Relaxed structures from a DFT study of P substituting for Si at the coincidence interface of C54 TiSi2(001) with Ta-terminated WC-type TaN(0001)

They can include metastable forms and reference structures, such as a clean host or a free molecule. Learned potentials proposed many of the starting structures, and made any amorphous part.

A slab (N57PSi83Ta76Ti42), relaxed in r2SCAN with the first 59 atoms held:
259
Lattice="11.873 4.1324 0 2.3153 12.3972 0 0 0 34.83" pbc="T T F"
N 11.844 4.145 13.745
N 8.96 4.377 13.738
N 6.085 4.59 13.733
N 10.556 6.762 13.746
N 7.686 6.989 13.722
N 4.837 7.207 13.717
N 1.982 7.398 13.747
N 12.201 9.172 13.735
N 6.466 9.595 13.705
N 3.54 9.807 13.711
N 9.671 14.342 13.713
N 4.454 2.196 13.775
N 1.575 2.393 13.783
N 3.201 4.788 13.755
N 9.325 9.377 13.777
N 10.945 11.767 13.788
N 8.063 11.978 13.762
N 5.159 12.203 13.761
N 12.563 14.166 13.763
Ta 7.452 3.585 15.12
Ta 4.952 8.907 15.101
Ta 4.6 3.892 15.247
Ta 1.677 4.059 15.21
Ta 11.893 5.793 15.221
Ta 8.993 6.063 15.205
Ta 6.201 6.26 15.228
Ta 3.402 6.442 15.21
Ta 10.73 8.451 15.205
Ta 7.803 8.623 15.22
Ta 2.095 9.028 15.248
Ta 12.369 10.837 15.216
Ta 6.556 11.261 15.179
Ta 3.634 11.432 15.209
Ta 11.091 13.462 15.218
Ta 8.157 13.649 15.183
Ta 2.965 1.464 15.34
Ta 9.436 11.041 15.331
Ta 12.641 15.888 15.252
Si 10.111 5.504 17.448
Si 2.297 7.098 17.423
Si 11.968 9.564 17.449
Si 7.32 9.838 17.435
Si 5.025 10.939 17.399
Si 9.688 13.972 17.405
Si 5.088 2.686 17.46
Si 5.08 5.472 17.479
Si 7.348 7.04 17.46
Si 12.4 7.008 17.458
Ti 7.539 4.386 17.619
Ti 4.884 8.118 17.614
Si 2.646 9.87 17.597
Si 12.076 15.005 17.581
Ti 2.792 4.176 17.679
Ti 9.619 8.371 17.657
Ti 11.904 12.332 17.666
Ti 2.766 12.532 17.655
Ti 7.364 12.45 17.655
Si 2.771 1.491 17.88
Si 9.625 11.016 17.877
Ta 2.973 1.469 6.51
Ta 7.47 3.642 6.503
Ta 4.588 3.86 6.507
Ta 1.707 4.078 6.51
Ta 11.966 5.819 6.509
Ta 9.086 6.036 6.504
Ta 6.204 6.253 6.501
Ta 3.323 6.47 6.504
Ta 10.701 8.429 6.508
Ta 7.821 8.647 6.503
Ta 4.939 8.864 6.5
Ta 2.058 9.081 6.504
Ta 12.316 10.82 6.508
Ta 9.436 11.039 6.509
Ta 6.555 11.258 6.506
Ta 3.674 11.475 6.505
Ta 11.05 13.43 6.507
Ta 8.169 13.648 6.508
Ta 12.666 15.823 6.506
N 4.471 2.192 7.983
N 1.591 2.411 7.985
N 11.849 4.152 7.981
N 8.969 4.368 7.977
N 6.086 4.585 7.976
N 3.206 4.802 7.981
N 10.585 6.762 7.981
N 7.704 6.979 7.975
N 4.822 7.195 7.973
N 1.941 7.413 7.979
N 12.2 9.153 7.983
N 9.32 9.373 7.981
N 6.439 9.59 7.975
N 3.556 9.807 7.976
N 10.934 11.763 7.983
N 8.055 11.981 7.982
N 5.172 12.2 7.981
N 12.549 14.155 7.979
N 9.668 14.371 7.98
Ta 2.971 1.469 9.411
Ta 7.468 3.642 9.397
Ta 4.586 3.859 9.404
Ta 1.707 4.077 9.408
Ta 11.964 5.819 9.407
Ta 9.084 6.036 9.399
Ta 6.204 6.253 9.395
Ta 3.322 6.469 9.399
Ta 10.7 8.429 9.405
Ta 7.821 8.647 9.398
Ta 4.939 8.864 9.392
Ta 2.058 9.08 9.4
Ta 12.316 10.82 9.406
Ta 9.436 11.039 9.409
Ta 6.554 11.258 9.401
Ta 3.672 11.475 9.401
Ta 11.05 13.429 9.404
Ta 8.168 13.647 9.404
Ta 12.665 15.823 9.402
N 4.823 7.195 10.845
N 6.442 9.592 10.847
N 3.555 9.808 10.849
N 4.466 2.191 10.867
N 1.59 2.409 10.869
N 11.846 4.152 10.86
N 8.968 4.368 10.852
N 6.084 4.584 10.852
N 3.205 4.799 10.859
N 10.582 6.762 10.859
N 7.703 6.98 10.851
N 1.944 7.412 10.858
N 12.2 9.154 10.862
N 9.322 9.376 10.861
N 10.935 11.761 10.864
N 8.057 11.98 10.861
N 5.171 12.204 10.863
N 12.551 14.155 10.859
N 9.668 14.368 10.854
Ta 2.965 1.468 12.334
Ta 7.467 3.639 12.291
Ta 4.583 3.855 12.313
Ta 1.704 4.075 12.317
Ta 11.957 5.819 12.316
Ta 9.082 6.037 12.303
Ta 6.201 6.252 12.294
Ta 3.327 6.464 12.304
Ta 10.699 8.433 12.312
Ta 7.825 8.654 12.299
Ta 4.942 8.866 12.281
Ta 2.059 9.081 12.308
Ta 12.321 10.821 12.314
Ta 9.443 11.039 12.332
Ta 6.557 11.261 12.303
Ta 3.67 11.477 12.304
Ta 11.054 13.424 12.311
Ta 8.168 13.643 12.307
Ta 12.662 15.821 12.311
Ti 3.794 6.251 19.623
Ti 8.615 6.258 19.614
Si 8.685 3.516 19.703
Si 10.972 4.836 19.718
Si 1.407 4.878 19.692
Si 6.184 4.855 19.693
Si 11.001 7.624 19.672
Si 6.232 7.658 19.701
Si 3.724 8.987 19.707
Ti 6.154 10.377 19.705
Si 13.292 11.8 19.723
Ti 8.563 14.523 19.715
Ti 1.462 2.144 19.803
Si 3.916 3.484 19.787
Si 8.486 9.028 19.774
Ti 10.944 10.354 19.793
Si 3.851 11.776 19.794
Si 8.53 11.793 19.83
Si 6.189 13.105 19.837
Si 10.862 13.121 19.797
Ti 13.296 14.518 19.771
Si 8.544 4.883 21.827
Si 3.856 7.625 21.841
Si 8.607 7.628 21.839
Si 1.462 0.717 21.897
Ti 3.855 2.129 21.924
Si 1.508 3.547 21.894
Si 6.267 3.534 21.867
Si 3.788 4.885 21.856
Ti 1.439 6.25 21.863
Ti 6.196 6.253 21.861
Ti 10.969 6.254 21.851
Si 6.119 8.972 21.868
Si 10.898 8.956 21.883
Ti 3.799 10.357 21.881
Ti 8.54 10.375 21.916
Si 6.196 11.744 21.918
Si 10.939 11.774 21.882
Si 13.275 13.123 21.872
Si 8.508 13.152 21.907
Ti 10.913 14.545 21.871
Si 13.323 15.909 21.873
Si 0.306 1.449 23.977
Si 2.612 2.824 24.027
Si 7.372 2.806 24.01
Ti 5.022 4.195 23.996
Ti 9.784 4.196 23.975
Si 2.678 5.588 24.029
Si 7.429 5.568 23.999
Si 4.966 6.948 24.023
Si 9.722 6.925 23.983
Ti 2.616 8.298 23.989
Ti 7.379 8.313 23.991
Ti 12.136 8.322 24.002
Si 5.023 9.699 24.044
Si 9.786 9.687 24.002
Si 2.58 11.047 23.992
Si 7.321 11.054 24.041
Si 12.091 11.059 23.967
Ti 4.964 12.441 24.04
Ti 9.739 12.452 24.001
Si 7.388 13.828 24.031
Si 12.129 13.837 23.96
Si 5.057 2.788 26.125
Si 5.039 5.577 26.143
Si 9.844 5.56 26.113
Si 7.356 6.938 26.134
Si 12.141 6.928 26.115
Si 2.628 9.722 26.083
Si 7.361 9.702 26.148
Si 12.106 9.725 26.096
Si 9.702 11.056 26.115
Ti 12.107 12.446 26.078
Ti 2.601 12.479 26.103
Si 9.801 13.819 26.136
Si 12.137 15.163 26.084
Si 2.708 1.476 26.15
Ti 2.659 4.196 26.209
Ti 7.439 4.18 26.203
Si 2.552 6.974 26.205
Ti 9.739 8.309 26.165
Si 4.9 11.061 26.205
Ti 7.355 12.451 26.199
Ti 4.985 8.318 26.262
Si 8.859 3.409 28.233
Si 1.297 5.09 28.208
Ti 8.651 6.212 28.207
Si 11.097 7.608 28.21
Si 8.723 11.76 28.241
Ti 8.633 14.504 28.243
Ti 13.394 14.504 28.215
Ti 1.513 2.246 28.265
Si 4.048 3.323 28.266
Si 6.059 4.894 28.266
Si 10.994 4.932 28.29
Ti 3.79 6.248 28.254
Si 8.451 9.097 28.268
Ti 6.116 10.384 28.263
Ti 10.888 10.351 28.251
Si 5.937 13.09 28.3
Si 10.956 13.095 28.262
Si 6.487 7.484 28.389
Si 13.174 11.851 28.368
Si 3.609 12.02 28.48
P 4.58 8.517 28.835

A slab (N57PSi83Ta76Ti42), relaxed in r2SCAN with the first 59 atoms held:
259
Lattice="11.873 4.1324 0 2.3153 12.3972 0 0 0 34.83" pbc="T T F"
N 11.844 4.145 13.745
N 8.96 4.377 13.738
N 6.085 4.59 13.733
N 10.556 6.762 13.746
N 7.686 6.989 13.722
N 4.837 7.207 13.717
N 1.982 7.398 13.747
N 12.201 9.172 13.735
N 6.466 9.595 13.705
N 3.54 9.807 13.711
N 9.671 14.342 13.713
N 4.454 2.196 13.775
N 1.575 2.393 13.783
N 3.201 4.788 13.755
N 9.325 9.377 13.777
N 10.945 11.767 13.788
N 8.063 11.978 13.762
N 5.159 12.203 13.761
N 12.563 14.166 13.763
Ta 7.452 3.585 15.12
Ta 4.952 8.907 15.101
Ta 4.6 3.892 15.247
Ta 1.677 4.059 15.21
Ta 11.893 5.793 15.221
Ta 8.993 6.063 15.205
Ta 6.201 6.26 15.228
Ta 3.402 6.442 15.21
Ta 10.73 8.451 15.205
Ta 7.803 8.623 15.22
Ta 2.095 9.028 15.248
Ta 12.369 10.837 15.216
Ta 6.556 11.261 15.179
Ta 3.634 11.432 15.209
Ta 11.091 13.462 15.218
Ta 8.157 13.649 15.183
Ta 2.965 1.464 15.34
Ta 9.436 11.041 15.331
Ta 12.641 15.888 15.252
Si 10.111 5.504 17.448
Si 2.297 7.098 17.423
Si 11.968 9.564 17.449
Si 7.32 9.838 17.435
Si 5.025 10.939 17.399
Si 9.688 13.972 17.405
Si 5.088 2.686 17.46
Si 5.08 5.472 17.479
Si 7.348 7.04 17.46
Si 12.4 7.008 17.458
Ti 7.539 4.386 17.619
Ti 4.884 8.118 17.614
Si 2.646 9.87 17.597
Si 12.076 15.005 17.581
Ti 2.792 4.176 17.679
Ti 9.619 8.371 17.657
Ti 11.904 12.332 17.666
Ti 2.766 12.532 17.655
Ti 7.364 12.45 17.655
Si 2.771 1.491 17.88
Si 9.625 11.016 17.877
Ta 2.973 1.469 6.51
Ta 7.47 3.642 6.503
Ta 4.588 3.86 6.507
Ta 1.707 4.078 6.51
Ta 11.966 5.819 6.509
Ta 9.086 6.036 6.504
Ta 6.204 6.253 6.501
Ta 3.323 6.47 6.504
Ta 10.701 8.429 6.508
Ta 7.821 8.647 6.503
Ta 4.939 8.864 6.5
Ta 2.058 9.081 6.504
Ta 12.316 10.82 6.508
Ta 9.436 11.039 6.509
Ta 6.555 11.258 6.506
Ta 3.674 11.475 6.506
Ta 11.05 13.43 6.507
Ta 8.169 13.648 6.508
Ta 12.666 15.823 6.506
N 4.471 2.192 7.983
N 1.591 2.411 7.985
N 11.849 4.152 7.981
N 8.969 4.368 7.977
N 6.086 4.585 7.976
N 3.206 4.802 7.981
N 10.585 6.762 7.981
N 7.704 6.979 7.975
N 4.822 7.195 7.974
N 1.941 7.413 7.979
N 12.2 9.153 7.983
N 9.32 9.373 7.981
N 6.439 9.59 7.975
N 3.556 9.807 7.976
N 10.934 11.763 7.983
N 8.055 11.981 7.982
N 5.172 12.2 7.981
N 12.549 14.155 7.979
N 9.668 14.371 7.98
Ta 2.971 1.469 9.411
Ta 7.468 3.642 9.397
Ta 4.586 3.859 9.404
Ta 1.706 4.077 9.408
Ta 11.964 5.819 9.407
Ta 9.084 6.036 9.399
Ta 6.204 6.253 9.395
Ta 3.322 6.469 9.399
Ta 10.7 8.429 9.405
Ta 7.821 8.647 9.398
Ta 4.939 8.864 9.392
Ta 2.058 9.08 9.4
Ta 12.316 10.82 9.406
Ta 9.436 11.039 9.409
Ta 6.554 11.258 9.401
Ta 3.672 11.475 9.401
Ta 11.05 13.429 9.404
Ta 8.168 13.647 9.404
Ta 12.665 15.823 9.402
N 4.823 7.195 10.845
N 6.442 9.592 10.847
N 3.555 9.808 10.849
N 4.466 2.191 10.867
N 1.59 2.409 10.869
N 11.846 4.152 10.86
N 8.968 4.368 10.852
N 6.084 4.584 10.852
N 3.205 4.799 10.859
N 10.582 6.762 10.859
N 7.703 6.98 10.851
N 1.944 7.412 10.858
N 12.2 9.154 10.862
N 9.322 9.376 10.861
N 10.935 11.761 10.864
N 8.057 11.98 10.861
N 5.171 12.204 10.863
N 12.551 14.155 10.859
N 9.668 14.368 10.855
Ta 2.965 1.468 12.335
Ta 7.467 3.639 12.291
Ta 4.583 3.855 12.313
Ta 1.704 4.075 12.317
Ta 11.957 5.819 12.316
Ta 9.082 6.037 12.303
Ta 6.2 6.252 12.294
Ta 3.327 6.464 12.304
Ta 10.699 8.433 12.312
Ta 7.825 8.654 12.299
Ta 4.942 8.866 12.281
Ta 2.059 9.081 12.308
Ta 12.321 10.821 12.314
Ta 9.443 11.039 12.332
Ta 6.557 11.261 12.303
Ta 3.67 11.477 12.304
Ta 11.054 13.424 12.311
Ta 8.168 13.643 12.307
Ta 12.662 15.821 12.311
Ti 3.791 6.251 19.611
Ti 8.613 6.257 19.619
Si 8.686 3.515 19.711
Si 6.185 4.848 19.683
Si 10.971 4.845 19.726
Si 1.403 4.878 19.694
Si 11.002 7.627 19.687
Si 6.229 7.654 19.69
Si 3.728 8.992 19.699
Ti 6.154 10.379 19.693
Si 13.294 11.805 19.723
Ti 8.566 14.519 19.712
Ti 1.461 2.147 19.801
Si 3.917 3.475 19.774
Si 8.489 9.025 19.773
Ti 10.943 10.357 19.805
Si 3.855 11.786 19.791
Si 8.531 11.791 19.83
Si 6.195 13.106 19.829
Si 10.864 13.121 19.812
Ti 13.3 14.521 19.779
Si 3.789 4.883 21.827
Si 8.553 4.882 21.841
Ti 6.209 6.245 21.834
Si 3.842 7.623 21.811
Si 8.621 7.627 21.844
Si 6.137 8.973 21.838
Si 1.445 0.728 21.898
Ti 3.855 2.129 21.91
Si 1.499 3.547 21.899
Si 6.278 3.53 21.854
Ti 1.426 6.255 21.864
Ti 10.969 6.255 21.883
Si 10.892 8.958 21.91
Ti 3.787 10.366 21.868
Ti 8.553 10.369 21.915
Si 6.2 11.741 21.892
Si 10.947 11.776 21.912
Si 8.528 13.147 21.909
Si 13.263 13.123 21.881
Ti 10.926 14.545 21.892
Si 13.322 15.912 21.895
Si 4.972 6.926 23.932
Si 0.312 1.435 24.03
Si 2.599 2.797 24.012
Si 7.376 2.824 24.01
Ti 5.019 4.193 23.966
Ti 9.778 4.197 24
Si 2.661 5.558 23.977
Si 7.437 5.59 24.012
Si 9.725 6.951 24.033
Ti 2.636 8.312 23.971
Ti 7.372 8.302 23.978
Ti 12.135 8.314 24.026
Si 5.023 9.705 23.953
Si 7.342 11.044 24.018
Si 2.581 11.071 24.012
Si 12.085 11.054 24.021
Ti 9.722 12.442 24.042
Ti 4.995 12.456 24
Si 7.385 13.843 24.001
Si 12.148 13.826 24.004
Si 9.79 9.698 24.059
Si 2.732 1.43 26.137
Si 5.024 2.81 26.105
Si 5.004 5.592 26.067
Si 9.794 5.574 26.148
Si 2.589 6.929 26.087
Ti 4.992 8.306 26.061
Si 2.686 9.677 26.118
Si 7.39 9.713 26.093
Si 5.026 11.02 26.095
Ti 7.361 12.48 26.123
Si 9.782 13.875 26.142
Si 12.134 15.179 26.114
Ti 2.623 4.187 26.169
Ti 7.42 4.196 26.196
Si 12.124 6.936 26.16
Si 7.308 6.97 26.193
Si 12.114 9.715 26.155
Si 9.658 11.062 26.212
Ti 2.641 12.437 26.217
Ti 12.112 12.454 26.18
Ti 9.746 8.317 26.274
Ti 1.538 2.082 28.228
Si 3.987 3.476 28.206
Si 6.049 5.087 28.19
Ti 3.772 6.219 28.222
Si 1.613 7.632 28.217
Si 3.845 8.957 28.249
Ti 6.286 10.366 28.223
Si 4.066 11.66 28.239
Ti 13.395 14.5 28.229
Ti 6.275 2.249 28.251
Si 8.808 3.314 28.258
Si 10.805 4.891 28.271
Si 1.33 4.977 28.271
Ti 8.539 6.245 28.252
Ti 10.872 10.386 28.274
Si 10.696 13.086 28.292
Si 6.197 13.201 28.311
Si 11.241 7.481 28.406
Si 6.052 7.711 28.358
Si 8.368 12.028 28.497
P 9.332 8.515 28.843

A slab (N57PSi83Ta76Ti42), relaxed in r2SCAN with the first 59 atoms held:
259
Lattice="11.873 4.1324 0 2.3153 12.3972 0 0 0 34.83" pbc="T T F"
N 11.844 4.145 13.745
N 8.96 4.377 13.738
N 6.085 4.59 13.733
N 10.556 6.762 13.746
N 7.686 6.989 13.722
N 4.837 7.207 13.717
N 1.982 7.398 13.747
N 12.201 9.172 13.735
N 6.466 9.595 13.705
N 3.54 9.807 13.711
N 9.671 14.342 13.713
N 4.454 2.196 13.775
N 1.575 2.393 13.783
N 3.201 4.788 13.755
N 9.325 9.377 13.777
N 10.945 11.767 13.788
N 8.063 11.978 13.762
N 5.159 12.203 13.761
N 12.563 14.166 13.763
Ta 7.452 3.585 15.12
Ta 4.952 8.907 15.101
Ta 4.6 3.892 15.247
Ta 1.677 4.059 15.21
Ta 11.893 5.793 15.221
Ta 8.993 6.063 15.205
Ta 6.201 6.26 15.228
Ta 3.402 6.442 15.21
Ta 10.73 8.451 15.205
Ta 7.803 8.623 15.22
Ta 2.095 9.028 15.248
Ta 12.369 10.837 15.216
Ta 6.556 11.261 15.179
Ta 3.634 11.432 15.209
Ta 11.091 13.462 15.218
Ta 8.157 13.649 15.183
Ta 2.965 1.464 15.34
Ta 9.436 11.041 15.331
Ta 12.641 15.888 15.252
Si 10.111 5.504 17.448
Si 2.297 7.098 17.423
Si 11.968 9.564 17.449
Si 7.32 9.838 17.435
Si 5.025 10.939 17.399
Si 9.688 13.972 17.405
Si 5.088 2.686 17.46
Si 5.08 5.472 17.479
Si 7.348 7.04 17.46
Si 12.4 7.008 17.458
Ti 7.539 4.386 17.619
Ti 4.884 8.118 17.614
Si 2.646 9.87 17.597
Si 12.076 15.005 17.581
Ti 2.792 4.176 17.679
Ti 9.619 8.371 17.657
Ti 11.904 12.332 17.666
Ti 2.766 12.532 17.655
Ti 7.364 12.45 17.655
Si 2.771 1.491 17.88
Si 9.625 11.016 17.877
Ta 2.973 1.469 6.51
Ta 7.47 3.642 6.503
Ta 4.588 3.86 6.507
Ta 1.707 4.078 6.51
Ta 11.966 5.819 6.509
Ta 9.086 6.036 6.504
Ta 6.204 6.253 6.501
Ta 3.323 6.47 6.504
Ta 10.701 8.429 6.508
Ta 7.821 8.647 6.503
Ta 4.939 8.864 6.5
Ta 2.058 9.081 6.504
Ta 12.316 10.82 6.508
Ta 9.436 11.039 6.509
Ta 6.555 11.258 6.506
Ta 3.674 11.475 6.506
Ta 11.05 13.43 6.507
Ta 8.169 13.648 6.508
Ta 12.666 15.823 6.506
N 4.471 2.192 7.983
N 1.591 2.411 7.985
N 11.849 4.152 7.981
N 8.969 4.368 7.977
N 6.086 4.585 7.976
N 3.206 4.802 7.981
N 10.585 6.762 7.981
N 7.704 6.979 7.975
N 4.822 7.195 7.974
N 1.941 7.413 7.979
N 12.2 9.153 7.983
N 9.32 9.373 7.981
N 6.439 9.59 7.975
N 3.556 9.807 7.976
N 10.934 11.763 7.983
N 8.055 11.981 7.982
N 5.172 12.2 7.981
N 12.549 14.155 7.979
N 9.668 14.371 7.98
Ta 2.971 1.469 9.411
Ta 7.468 3.642 9.397
Ta 4.586 3.859 9.404
Ta 1.706 4.077 9.408
Ta 11.964 5.819 9.407
Ta 9.084 6.036 9.399
Ta 6.204 6.253 9.395
Ta 3.322 6.469 9.399
Ta 10.7 8.429 9.405
Ta 7.821 8.647 9.398
Ta 4.939 8.864 9.392
Ta 2.058 9.08 9.4
Ta 12.316 10.82 9.406
Ta 9.436 11.039 9.409
Ta 6.554 11.258 9.401
Ta 3.672 11.475 9.402
Ta 11.05 13.429 9.404
Ta 8.168 13.647 9.404
Ta 12.665 15.823 9.402
N 4.823 7.195 10.845
N 6.442 9.592 10.847
N 3.555 9.808 10.849
N 4.466 2.191 10.867
N 1.59 2.409 10.869
N 11.846 4.152 10.86
N 8.968 4.368 10.852
N 6.084 4.584 10.852
N 3.205 4.799 10.859
N 10.582 6.762 10.859
N 7.703 6.98 10.851
N 1.944 7.412 10.858
N 12.2 9.154 10.862
N 9.322 9.376 10.861
N 10.935 11.761 10.864
N 8.057 11.98 10.861
N 5.171 12.204 10.863
N 12.551 14.155 10.859
N 9.668 14.368 10.855
Ta 2.965 1.468 12.335
Ta 7.467 3.639 12.291
Ta 4.583 3.855 12.313
Ta 1.704 4.075 12.317
Ta 11.957 5.819 12.316
Ta 9.082 6.037 12.303
Ta 6.2 6.252 12.294
Ta 3.327 6.464 12.304
Ta 10.699 8.433 12.312
Ta 7.825 8.654 12.299
Ta 4.942 8.866 12.281
Ta 2.059 9.081 12.308
Ta 12.321 10.821 12.314
Ta 9.443 11.039 12.332
Ta 6.557 11.261 12.303
Ta 3.67 11.477 12.304
Ta 11.054 13.424 12.311
Ta 8.168 13.643 12.307
Ta 12.662 15.821 12.311
Ti 3.791 6.249 19.62
Ti 8.611 6.254 19.616
Si 8.684 3.51 19.706
Si 6.182 4.845 19.686
Si 10.97 4.837 19.72
Si 1.405 4.876 19.693
Si 10.998 7.622 19.674
Si 6.227 7.655 19.691
Si 3.727 8.99 19.704
Ti 6.155 10.38 19.699
Si 13.293 11.803 19.723
Ti 8.563 14.522 19.713
Ti 1.459 2.144 19.805
Si 3.916 3.478 19.785
Si 8.49 9.029 19.767
Ti 10.944 10.356 19.797
Si 3.855 11.782 19.794
Si 8.533 11.799 19.828
Si 6.191 13.109 19.835
Si 10.865 13.126 19.803
Ti 13.3 14.519 19.776
Si 3.784 4.877 21.848
Si 8.55 4.875 21.828
Ti 6.202 6.242 21.835
Si 3.846 7.623 21.824
Si 8.607 7.627 21.829
Si 6.128 8.971 21.845
Si 1.447 0.723 21.907
Ti 3.849 2.127 21.928
Si 1.502 3.545 21.904
Si 6.268 3.531 21.866
Ti 1.435 6.25 21.862
Ti 10.974 6.248 21.858
Si 10.9 8.953 21.885
Ti 3.789 10.366 21.878
Ti 8.539 10.378 21.904
Si 6.195 11.745 21.907
Si 10.939 11.778 21.891
Si 13.271 13.122 21.878
Si 8.512 13.154 21.912
Ti 10.916 14.545 21.885
Si 13.325 15.909 21.889
Si 4.966 6.91 23.95
Si 0.31 1.441 24.03
Si 2.59 2.812 24.036
Si 7.362 2.804 24.026
Ti 5.011 4.18 23.995
Ti 9.773 4.189 23.99
Si 2.659 5.56 24.02
Si 7.419 5.559 23.999
Si 9.722 6.917 23.961
Ti 2.63 8.308 23.986
Ti 7.378 8.303 23.978
Ti 12.116 8.31 24.021
Si 5.028 9.703 23.97
Si 9.788 9.704 23.984
Si 2.583 11.075 24.027
Si 7.329 11.059 24.032
Si 12.096 11.063 23.982
Ti 4.982 12.457 24.02
Ti 9.74 12.456 24.022
Si 7.386 13.839 24.029
Si 12.149 13.843 23.971
Si 2.667 1.451 26.149
Si 4.977 5.587 26.108
Si 9.76 5.582 26.107
Si 2.556 6.942 26.14
Si 7.307 6.928 26.135
Ti 5.003 8.301 26.083
Ti 9.736 8.303 26.1
Si 2.704 9.679 26.132
Si 7.442 9.66 26.125
Si 12.099 9.751 26.133
Si 5.038 11.032 26.128
Si 9.687 11.047 26.141
Ti 12.135 12.458 26.094
Si 12.147 15.175 26.106
Si 5.028 2.795 26.15
Ti 2.602 4.186 26.237
Ti 7.402 4.181 26.212
Si 12.059 6.954 26.162
Ti 2.629 12.45 26.234
Ti 7.369 12.464 26.199
Si 9.854 13.857 26.152
Ti 1.391 2.143 28.233
Si 8.806 3.317 28.249
Si 10.757 4.966 28.247
Ti 8.459 6.128 28.235
Ti 6.387 10.45 28.243
P 8.605 11.874 28.243
Ti 8.612 14.43 28.234
Ti 13.442 14.558 28.235
Si 4.047 3.419 28.303
Si 1.198 4.956 28.258
Si 5.99 5.023 28.256
Ti 3.736 6.26 28.257
Si 6.145 7.74 28.319
Si 10.865 7.662 28.334
Si 3.917 8.965 28.299
Ti 10.809 10.434 28.296
Si 4.053 11.595 28.292
Si 13.262 11.804 28.301
Si 5.955 13.249 28.319
Si 8.611 8.726 28.369
Si 11.146 13.103 28.361
